DFT results

Al(OH)3 (R3c) | Slack's formula on r2SCAN+rVV10's elastic constants | κ_L (Slack, 300 K): 1.0 W/mK; vs experimental value: Al(OH)3 (gibbsite, P21/c): thermal conductivity 2.6 W/(m K) (polycrystal, 298 K)